First-principles data

CoTl$_2$MgF$_6$ (No. 225), Pb$_{\mathrm{Tl}}$ center, sublattice concentration 1/6 by DFT (r2SCAN) -> spin polarisation near the Fermi level -99.91 %, net spin moment of the cell 8 μB, largest spin moment on one atom 2.467 μB